Calculations on H3PO4-induced Si–O scission of Si(OSiH3)2(NH2)-OSiH3 (SiON cluster model) in water (3 extra explicit H2O, [etchant] = 1 M, associative pathway) with PBE0-D3(BJ)/SMD//B3LYP-D4 (remark: this method missed its lab check) yield a ΔG(INT3, adduct) vs. separated reactants at 25 °C of 19.7 kJ/mol, a free energy ΔG of the fourth reaction intermediate referenced to infinitely separated reactants (adduct, 25 °C) of 20.6 kJ/mol, a G_rel of the 4th TS (Si–O bond-breaking step, 25 °C, separated reactants as reference) of 31.2 kJ/mol and a Gibbs free energy of the product complex relative to the separated reactants at 25 °C of -5.4 kJ/mol.
With r2SCAN-D4/SMD//B3LYP-D4, we obtain for the aqueous cleavage of the Si-Si bond of Si(OH)F2-SiH3 (a cluster model of silicon) by HF2⁻ (3 further explicit waters, etchant at 1 mol/L, associative path) (remark: this method missed its lab check) a Gibbs energy at 25 °C of the third reaction intermediate (bond broken, new group bonded to the center) minus that of the separated reactants of 16.8 kJ/mol, a Gibbs energy of the fourth intermediate relative to the separated reactants (with the bond broken and a new group on the center, 25 °C) of 20.9 kJ/mol and a Gibbs free energy of the product complex relative to the separated reactants at 25 °C of -129.0 kJ/mol.
Calculations on the scission of the Si-N bond of SiF3-NHSiH3 (a Si3N4 model cluster) by H2F3⁻ in aqueous solution (3 extra explicit H2O, [etchant] = 1 M, associative pathway) with ωB97M-V/SMD//B3LYP-D4 (remark: this method missed its lab check) yield a ΔG(INT3, adduct) vs. separated reactants at 25 °C of -65.1 kJ/mol, a G(TS4) − G(separated reactants) for H transfer at 25 °C of -47.1 kJ/mol, a free energy ΔG of the fourth reaction intermediate referenced to infinitely separated reactants (adduct, 25 °C) of -53.9 kJ/mol, a free-energy difference at 25 °C (fifth transition state, with Si–N cleavage, minus separated reactants) of -27.0 kJ/mol and a Gibbs free energy of the product complex relative to the separated reactants at 25 °C of -61.5 kJ/mol.
Calculations on Si–Cl hydrolysis of SiCl3-Cl (aqueous, HF-assisted) (3 extra explicit H2O, [etchant] = 1 M, associative pathway) with r2SCAN-D4/SMD//B3LYP-D4 (remark: this method missed its lab check) yield a ΔG(INT3, adduct) vs. separated reactants at 25 °C of 16.5 kJ/mol, a G_rel of the 4th TS (Si–Cl bond-breaking step, 25 °C, separated reactants as reference) of 18.6 kJ/mol and a Gibbs free energy of the product complex relative to the separated reactants at 25 °C of -33.9 kJ/mol.
Calculations on the attack of H2SO4(aq) that breaks the Si–N bond of Si(NH2)2(OH)-NHSiH3 (a cluster representing silicon nitride) (3 additional explicit water molecules, 1 M preassociated etchant, associative pathway) with ωB97M-V/SMD//B3LYP-D4 (remark: this method missed its lab check) yield a ΔG(INT3, adduct) vs. separated reactants at 25 °C of -86.6 kJ/mol, a free energy ΔG of the fourth reaction intermediate referenced to infinitely separated reactants (adduct, 25 °C) of -71.7 kJ/mol, a Gibbs energy of the fifth transition state relative to the separated reactants (Si-O forms, 25 °C) of -48.4 kJ/mol, a free energy of intermediate 5 (adduct) at 25 °C with respect to the separated reactants of -103.5 kJ/mol, a ΔG(TS6, Si–N cleavage) vs. separated reactants at 25 °C of -80.9 kJ/mol and a Gibbs free energy of the product complex relative to the separated reactants at 25 °C of -112.5 kJ/mol.
Calculations on the aqueous cleavage of the Sn-O bond of Sn(OH)3-OGa(OH)2(H2O) (a cluster model of an oxide of In, Ga, Zn or Sn, such as IGZO or ITO) by H2O2 (keeping its O-O bond) (3 additional explicit waters, etchant concentration 1 mol/L, via initial coordination of the entering group to the metal) with r2SCAN-D4/SMD//B3LYP-D4 (remark: this method missed its lab check; includes the metal's uptake of water; the metal may hold too few waters; forms with a further bridge, which can be much lower, were left out) yield a third-intermediate free energy relative to infinitely separated reactants (non-water ligand added to the metal, bond still intact, T = 25 °C) of -37.0 kJ/mol, a G_rel of the 4th TS (Sn–O bond-breaking step, 25 °C, separated reactants as reference) of -34.7 kJ/mol and a Gibbs free energy of the product complex relative to the separated reactants at 25 °C of -40.6 kJ/mol.
Calculations on the Si-N bond-breaking step in wet etching of hydrogen-rich nitride or polysilazane by aqueous HF2⁻ (cluster model SiH(NH2)2-NHSiH3) (3 extra explicit H2O, [etchant] = 1 M, associative pathway) with r2SCAN-D4/SMD//B3LYP-D4 (remark: this method missed its lab check) yield a ΔG(INT3, adduct) vs. separated reactants at 25 °C of 7.5 kJ/mol, a G_rel of the 4th TS (Si–N bond-breaking step, 25 °C, separated reactants as reference) of 19.8 kJ/mol and a Gibbs free energy of the product complex relative to the separated reactants at 25 °C of -55.8 kJ/mol.
Calculations on the aqueous cleavage of the Si-Si bond of Si(OSiH3)3-SiH3 (a cluster model of silicon under its native oxide) by water (3 further explicit waters, in pure water, associative path) with ωB97M-V/SMD//B3LYP-D4 (remark: this method missed its lab check) yield a Gibbs energy at 25 °C of the third reaction intermediate (bond broken, new group bonded to the center) minus that of the separated reactants of 83.6 kJ/mol and a Gibbs free energy of the product complex relative to the separated reactants at 25 °C of -97.5 kJ/mol.
Calculations on the aqueous cleavage of the Si-O bond of SiF3-OGe(OH)3 (a cluster model of SiGe's oxide) by water (helped by H3PO4) (3 extra explicit H2O, [etchant] = 1 M, associative pathway) with ωB97M-V/SMD//B3LYP-D4 (remark: this method missed its lab check) yield a ΔG(INT3, adduct) vs. separated reactants at 25 °C of 26.0 kJ/mol, a G(TS4) − G(separated reactants) for H transfer at 25 °C of 34.4 kJ/mol, a free energy ΔG of the fourth reaction intermediate referenced to infinitely separated reactants (adduct, 25 °C) of 19.2 kJ/mol, a free energy of intermediate 5 (adduct) at 25 °C with respect to the separated reactants of 34.3 kJ/mol and a Gibbs free energy of the product complex relative to the separated reactants at 25 °C of 35.1 kJ/mol.
With ωB97M-V/C-PCM//B3LYP-D4, we obtain for the hydrolytic cleavage by H3O⁺(aq) of the Si–O bond in Si(NHSiH3)2(OH)-OSiH3 (a molecular model of SiO_xN_y) (3 extra explicit H2O, [etchant] = 1 M, associative pathway) (remark: this method missed its lab check) a ΔG(INT3, adduct) vs. separated reactants at 25 °C of 30.2 kJ/mol, a Gibbs free energy of the fourth transition state (2 H transfers) relative to the separated reactants at 25 °C of 49.1 kJ/mol, a free energy ΔG of the fourth reaction intermediate referenced to infinitely separated reactants (adduct, 25 °C) of 41.7 kJ/mol, a free-energy difference at 25 °C (fifth transition state, with Si–O cleavage, minus separated reactants) of 49.2 kJ/mol and a Gibbs free energy of the product complex relative to the separated reactants at 25 °C of 10.4 kJ/mol.
Calculations on the attack of HF(aq) that breaks the Si–N bond of SiF3-NHSiH3 (a cluster representing silicon nitride) (3 extra explicit H2O, [etchant] = 1 M, associative pathway) with DLPNO-CCSD(T)/CBS//B3LYP-D4 plus ωB97M-V/SMD solvation (remark: this method missed its lab check) yield a ΔG(INT3, adduct) vs. separated reactants at 25 °C of -41.1 kJ/mol, a G_rel of TS4 (Si-N scission, H transfer, T = 25 °C, isolated reactants as zero) of 6.1 kJ/mol and a Gibbs free energy of the product complex relative to the separated reactants at 25 °C of -58.8 kJ/mol.
With PBE0-D3(BJ)/SMD//B3LYP-D4, we obtain for the aqueous cleavage of the Si-O bond of Si(OSiH3)F2-OSiH3 (a cluster model of SiO2) by HF (6 further explicit waters, etchant at 1 mol/L, associative path) (remark: this method missed its lab check) a ΔG(INT3, adduct) vs. separated reactants at 25 °C of 38.6 kJ/mol, a G_rel of the 4th TS (Si–O bond-breaking step, 25 °C, separated reactants as reference) of 49.9 kJ/mol and a Gibbs free energy of the product complex relative to the separated reactants at 25 °C of 26.9 kJ/mol.
Calculations on the aqueous cleavage of the In-O bond of In(OH)2(H2O)-OZn(OH)(H2O)2 (a cluster model of an oxide of In, Ga, Zn or Sn, such as IGZO or ITO) by H2O2 (keeping its O-O bond) (3 additional explicit waters, etchant concentration 1 mol/L, via initial coordination of the entering group to the metal) with ωB97M-V/C-PCM//B3LYP-D4 (remark: this method missed its lab check; includes the metal's uptake of water; the metal may hold too few waters; forms with a further bridge, which can be much lower, were left out) yield a third-intermediate free energy relative to infinitely separated reactants (non-water ligand added to the metal, bond still intact, T = 25 °C) of 18.2 kJ/mol, a G_rel of the 4th TS (In–O bond-breaking step, 25 °C, separated reactants as reference) of 37.2 kJ/mol and a Gibbs free energy of the product complex relative to the separated reactants at 25 °C of 16.2 kJ/mol.
With ωB97M-V/SMD//B3LYP-D4, we obtain for the aqueous cleavage of the Si-N bond of Si(NHSiH3)3-NH2 (a cluster model of silicon nitride) by HO2⁻ (keeping its O-O bond) (3 extra explicit H2O, [etchant] = 1 M, associative pathway) (remark: this method missed its lab check) a ΔG(INT3, adduct) vs. separated reactants at 25 °C of 27.0 kJ/mol, a G_rel of the 4th TS (Si–N bond-breaking step, 25 °C, separated reactants as reference) of 32.8 kJ/mol and a Gibbs free energy of the product complex relative to the separated reactants at 25 °C of -24.2 kJ/mol.
Calculations on the aqueous cleavage of the Si-O bond of Si(OH)2-O in the ring Si(OH)2O(SiH2O)4 (a cluster model of SiO2) by HF with H3O⁺ (3 additional explicit water molecules, 1 M preassociated etchant, associative pathway) with ωB97M-V/SMD//B3LYP-D4 (remark: this method missed its lab check) yield a ΔG(INT3, adduct) vs. separated reactants at 25 °C of 33.2 kJ/mol, a G_rel of the 4th TS (Si–O bond-breaking step, 25 °C, separated reactants as reference) of 46.2 kJ/mol and a Gibbs free energy of the product complex relative to the separated reactants at 25 °C of 9.6 kJ/mol.
With LC-ωPBE-D3(BJ)/SMD//B3LYP-D4, we obtain for the cleavage of the Si–O bond by NH3 in water for the Si(OSiH3)2F-OSiH3 cluster model of SiO2 (3 extra explicit H2O, [etchant] = 1 M, associative pathway) (remark: this method missed its lab check) a ΔG(INT3, adduct) vs. separated reactants at 25 °C of 63.4 kJ/mol, a free energy ΔG of the fourth reaction intermediate referenced to infinitely separated reactants (adduct, 25 °C) of 63.0 kJ/mol and a Gibbs free energy of the product complex relative to the separated reactants at 25 °C of 34.1 kJ/mol.
With ωB97M-V/C-PCM//B3LYP-D4, we obtain for the aqueous cleavage of the Si-O bond of Si(NH2)2(OH)-OSiH3 (a cluster model of silicon oxynitride) by HF (3 further explicit waters, etchant at 1 mol/L, associative path) (remark: this method missed its lab check) a ΔG(INT3, adduct) vs. separated reactants at 25 °C of -43.6 kJ/mol, a Gibbs energy of the Si–F bond-forming transition state TS4 referenced to infinitely separated reactants at 25 °C of -10.5 kJ/mol, a free energy ΔG of the fourth reaction intermediate referenced to infinitely separated reactants (adduct, 25 °C) of -62.1 kJ/mol, a free-energy difference at 25 °C (fifth transition state, with Si–O cleavage, minus separated reactants) of 9.1 kJ/mol and a Gibbs free energy of the product complex relative to the separated reactants at 25 °C of -33.3 kJ/mol.
With LC-ωPBE-D3(BJ)/SMD//B3LYP-D4, we obtain for the aqueous Ge(OH)3-OSiH3 + H2SO4 reaction (Ge–O cleavage, SiGe oxide cluster model) (3 additional explicit water molecules, 1 M preassociated etchant, associative pathway) (remark: this method missed its lab check) a ΔG(INT3, adduct) vs. separated reactants at 25 °C of 34.4 kJ/mol, a G_rel of the 4th TS (Ge–O bond-breaking step, 25 °C, separated reactants as reference) of 45.3 kJ/mol and a Gibbs free energy of the product complex relative to the separated reactants at 25 °C of 41.3 kJ/mol.
With DLPNO-CCSD(T)/CBS//B3LYP-D4 plus ωB97M-V/SMD solvation, we obtain for the cleavage of the Si-N bond in Si(OH)F2-NHSiH3 (a Si3N4 model cluster) by aqueous F⁻ (3 extra explicit H2O, [etchant] = 1 M, associative pathway) (remark: this method missed its lab check) a ΔG(INT3, adduct) vs. separated reactants at 25 °C of -3.6 kJ/mol, a G_rel of the 4th TS (Si–N bond-breaking step, 25 °C, separated reactants as reference) of 6.5 kJ/mol and a Gibbs free energy of the product complex relative to the separated reactants at 25 °C of -31.4 kJ/mol.
With ωB97M-V/SMD//B3LYP-D4, we obtain for Al silicate Al-O scission by H2O2(aq) (cluster model Al(OH)2(H2O)-OSi(OH)3, no O-O scission) (3 additional explicit waters, etchant concentration 1 mol/L, via initial coordination of the entering group to the metal) (remark: this method missed its lab check; includes the metal's uptake of water; the metal may hold too few waters; forms with a further bridge, which can be much lower, were left out) a third-intermediate free energy relative to infinitely separated reactants (non-water ligand added to the metal, bond still intact, T = 25 °C) of 31.9 kJ/mol, a G_rel of the 4th TS (Al–O bond-breaking step, 25 °C, separated reactants as reference) of 49.7 kJ/mol and a Gibbs free energy of the product complex relative to the separated reactants at 25 °C of 22.2 kJ/mol.
With LC-ωPBE-D3(BJ)/SMD//B3LYP-D4, we obtain for H3PO4-facilitated water attack on cluster-modeled SiO2 (Si(OH)2F-OSiH3) with Si-O bond rupture in an aqueous medium (3 extra explicit H2O, [etchant] = 1 M, associative pathway) (remark: this method missed its lab check; a structure keeps a stray imaginary mode) a ΔG(INT3, adduct) vs. separated reactants at 25 °C of 43.1 kJ/mol.
Calculations on the H2SO4-assisted SiF3-N(SiH3)2 + H2O reaction (aqueous Si–N cleavage, silicon nitride cluster model) (3 additional explicit water molecules, 1 M preassociated etchant, associative pathway) with LC-ωPBE-D3(BJ)/SMD//B3LYP-D4 (remark: this method missed its lab check) yield a ΔG(INT3, adduct) vs. separated reactants at 25 °C of -8.9 kJ/mol, a Gibbs energy of the fourth transition state relative to the separated reactants (Si-O breaks and 2 H transfers, 25 °C) of 36.9 kJ/mol, a free energy ΔG of the fourth reaction intermediate referenced to infinitely separated reactants (adduct, 25 °C) of 9.7 kJ/mol, a free-energy difference at 25 °C (fifth transition state, with Si–N cleavage, minus separated reactants) of 26.3 kJ/mol and a Gibbs free energy of the product complex relative to the separated reactants at 25 °C of -18.1 kJ/mol.
With PBE0-D3(BJ)/SMD//B3LYP-D4, we obtain for the attack of HF(aq) that breaks the Si–N bond of Si(NH2)F2-N(SiH3)2 (a cluster representing silicon nitride) (3 extra explicit H2O, [etchant] = 1 M, associative pathway) (remark: this method missed its lab check) a ΔG(INT3, adduct) vs. separated reactants at 25 °C of -49.5 kJ/mol, a G_rel of the 4th TS (Si–N bond-breaking step, 25 °C, separated reactants as reference) of -33.3 kJ/mol and a Gibbs free energy of the product complex relative to the separated reactants at 25 °C of -67.9 kJ/mol.
With ωB97M-V/C-PCM//B3LYP-D4, we obtain for the aqueous cleavage of the Sn-O bond of Sn(CH3)(OH)2-OSn(OH)2CH3 (a cluster model of a tin-oxo resist) by HF2⁻ with NH4⁺ (3 extra explicit H2O, [preassociated etchant] = 1 M, via initial coordination of the entering group to the metal) (remark: this method missed its lab check; includes the metal's uptake of water; the metal may hold too few waters; forms with a further bridge, which can be much lower, were left out) a third-intermediate free energy relative to infinitely separated reactants (non-water ligand added to the metal, bond still intact, T = 25 °C) of -60.6 kJ/mol, a G_rel of the 4th TS (Sn–O bond-breaking step, 25 °C, separated reactants as reference) of -28.9 kJ/mol and a Gibbs free energy of the product complex relative to the separated reactants at 25 °C of -43.9 kJ/mol.
Calculations on the aqueous cleavage of the Si-N bond of Si(NH2)3-N(SiH3)2 (a cluster model of silicon nitride) by HF2⁻ with NH4⁺ (3 further explicit waters, etchant at 1 mol/L, its parts already together, associative path) with LC-ωPBE-D3(BJ)/SMD//B3LYP-D4 (remark: this method missed its lab check) yield a ΔG(INT3, adduct) vs. separated reactants at 25 °C of -52.4 kJ/mol, a G_rel of TS4 (Si-N scission, H transfer, T = 25 °C, isolated reactants as zero) of 36.9 kJ/mol and a Gibbs free energy of the product complex relative to the separated reactants at 25 °C of -69.1 kJ/mol.
Calculations on the H3PO4-assisted Si(NH2)2F-NHSiH3 + H2O reaction (aqueous Si–N cleavage, silicon nitride cluster model) (3 extra explicit H2O, [etchant] = 1 M, associative pathway) with ωB97M-V/C-PCM//B3LYP-D4 (remark: this method missed its lab check) yield a ΔG(INT3, adduct) vs. separated reactants at 25 °C of -34.4 kJ/mol, a Gibbs free energy of the fourth transition state (2 H transfers) relative to the separated reactants at 25 °C of -35.5 kJ/mol, a free energy ΔG of the fourth reaction intermediate referenced to infinitely separated reactants (adduct, 25 °C) of -57.3 kJ/mol, a free-energy difference at 25 °C (fifth transition state, with Si–O cleavage, minus separated reactants) of 7.5 kJ/mol, a free energy of intermediate 5 (adduct) at 25 °C with respect to the separated reactants of -42.8 kJ/mol and a Gibbs energy of the sixth transition state relative to the separated reactants (Si-O forms, 25 °C) of 0.5 kJ/mol.
Calculations on HF2⁻ attack in water that opens the SiF2O(SiH2O)2 ring (a cluster mimicking strained SiO2) at the Si–O bond of SiF2-O (3 extra explicit H2O, [etchant] = 1 M, associative pathway) with r2SCAN-D4/SMD//B3LYP-D4 (remark: this method missed its lab check) yield a ΔG(INT3, adduct) vs. separated reactants at 25 °C of 0.1 kJ/mol, a G_rel of TS4 (Si-O scission, H transfer, T = 25 °C, isolated reactants as zero) of 5.5 kJ/mol and a Gibbs free energy of the product complex relative to the separated reactants at 25 °C of -40.9 kJ/mol.
With DLPNO-CCSD(T)/CBS//B3LYP-D4 plus ωB97M-V/SMD solvation, we obtain for the attack of HF(aq) that breaks the Si–N bond of Si(NH2)2F-NHSiH3 (a cluster representing silicon nitride) (3 extra explicit H2O, [etchant] = 1 M, associative pathway) (remark: this method missed its lab check) a ΔG(INT3, adduct) vs. separated reactants at 25 °C of -83.9 kJ/mol, a free energy ΔG of the fourth reaction intermediate referenced to infinitely separated reactants (adduct, 25 °C) of -31.8 kJ/mol, a Gibbs free energy of TS5 (H transfer) relative to the separated reactants at 25 °C of -25.2 kJ/mol, a free energy of intermediate 5 (adduct) at 25 °C with respect to the separated reactants of -46.9 kJ/mol, a ΔG(TS6, Si–N cleavage) vs. separated reactants at 25 °C of -29.3 kJ/mol and a Gibbs free energy of the product complex relative to the separated reactants at 25 °C of -109.0 kJ/mol.
Calculations on the aqueous-phase scission of the Si-C linkage by HF2⁻ in the Si(OH)F2-CH3 cluster representing an organosilicate low-κ dielectric (3 extra explicit H2O, [etchant] = 1 M, associative pathway) with r2SCAN-D4/SMD//B3LYP-D4 (remark: this method missed its lab check) yield a ΔG(INT3, adduct) vs. separated reactants at 25 °C of 16.1 kJ/mol, a Gibbs energy of the fourth transition state relative to the separated reactants (Si-C breaks and H transfer, 25 °C) of 108.0 kJ/mol and a Gibbs free energy of the product complex relative to the separated reactants at 25 °C of -107.6 kJ/mol.
With r2SCAN-D4/SMD//B3LYP-D4, we obtain for the aqueous cleavage of the Si-N bond of SiF3-N(SiH3)2 (a cluster model of silicon nitride) by H2F3⁻ (3 further explicit waters, etchant at 1 mol/L, associative path) (remark: this method missed its lab check) a ΔG(INT3, adduct) vs. separated reactants at 25 °C of -68.6 kJ/mol and a Gibbs free energy of the product complex relative to the separated reactants at 25 °C of -78.9 kJ/mol.
Calculations on the HF-assisted SiF3-N(SiH3)2 + H2O reaction (aqueous Si–N cleavage, silicon nitride cluster model) (3 extra explicit H2O, [etchant] = 1 M, associative pathway) with r2SCAN-D4/SMD//B3LYP-D4 (remark: this method missed its lab check; a structure keeps a stray imaginary mode) yield a ΔG(INT3, adduct) vs. separated reactants at 25 °C of -30.5 kJ/mol.
Calculations on the aqueous cleavage of the Si-N bond of Si(NH2)2-NH in the ring Si(NH2)2NH(SiH2NH) (a cluster model of silicon nitride) by water (helped by H3PO4) (3 further explicit waters, etchant at 1 mol/L, associative path) with ωB97M-V/SMD//B3LYP-D4 (remark: this method missed its lab check) yield a ΔG(INT3, adduct) vs. separated reactants at 25 °C of -63.3 kJ/mol, a Gibbs energy of the fourth transition state relative to the separated reactants (Si-O forms and H transfer, 25 °C) of -32.0 kJ/mol, a free energy ΔG of the fourth reaction intermediate referenced to infinitely separated reactants (adduct, 25 °C) of -107.4 kJ/mol, a free-energy difference at 25 °C (fifth transition state, with Si–O cleavage, minus separated reactants) of -21.8 kJ/mol, a free energy of intermediate 5 (adduct) at 25 °C with respect to the separated reactants of -75.3 kJ/mol and a ΔG(TS6, Si–N cleavage) vs. separated reactants at 25 °C of -66.8 kJ/mol.